Calculated properties

InGaZnO4 in the amorphous phase, In atom (neighbours O at 2.00, 2.11, 2.17, 2.24 and 2.25 Å; nearest metal Ga at 3.09 Å; 2.81 Å from the defect) at interstitial H (charge +1; as a hydroxyl; nearest metals Zn at 2.4 Å, Ga at 2.5 Å, In at 2.8 Å, In at 2.9 Å and Zn at 2.9 Å) by r2SCAN ΔSCF (remark: not checked against measurements; a learned potential made the glass; includes a lasting rearrangement of the glass; without the cell's charged background, about 0.2 eV higher per unit of positive charge) -> In 3d core-level shift (CLS) from the mean In binding energy in the pristine film 0.22 eV
In2O3 in the amorphous phase, In atom (neighbours O at 2.06, 2.13, 2.13, 2.23 and 2.51 Å; H at 1.79 Å; nearest metal In at 3.16 Å; 1.79 Å from the defect) at interstitial H (charge -1; as H on metal; nearest metals In at 1.8 Å, In at 1.9 Å, In at 2.8 Å, In at 2.9 Å and In at 3.5 Å) by HSE06 ΔSCF on r2SCAN geometries (remark: not checked against measurements; a learned potential made the glass; usually not the lowest form at this charge; without the cell's charged background, about 0.2 eV higher per unit of positive charge) -> In 3d core-level shift (CLS) from the mean In binding energy in the pristine film -0.27 eV